DFT results

Formula  Case  Functional  Remark  Result
SnS-structured monolayer SnSiSeTe with Si and Se uppermost and Sn and Te lowermost  geometry optimization started from a polar phase  r²SCAN+rVV10  not checked against measurements; another form is lower than the polar one  lattice parameter (armchair) 5.071 Å; length of the zigzag lattice vector 3.936 Å; thickness between the outermost atomic planes 2.78 Å; polar cation displacement along the armchair direction 0.675 Å; electrostatic potential difference (top vacuum minus bottom vacuum) -0.761 V
SnS-type monolayer of Ge₂SSe (Ge and S above, Ge and Se below)  geometry optimization started from a polar phase  LDA  not checked against measurements  lattice parameter (armchair) 4.011 Å; length of the zigzag lattice vector 3.818 Å; thickness between the outermost atomic planes 2.48 Å; polar cation displacement along the armchair direction 0.290 Å; 2D polarization (in-plane) 328 pC/m; electrostatic potential difference (top vacuum minus bottom vacuum) -0.010 V
SnS-type monolayer of Ge₂STe (Ge and S above, Ge and Te below)  geometry optimization started from a polar phase  r2SCAN  not checked against measurements; another form is lower than the polar one  lattice parameter (armchair) 4.740 Å; length of the zigzag lattice vector 3.861 Å; thickness between the outermost atomic planes 2.64 Å; polar cation displacement along the armchair direction 0.628 Å; electrostatic potential difference (top vacuum minus bottom vacuum) -0.058 V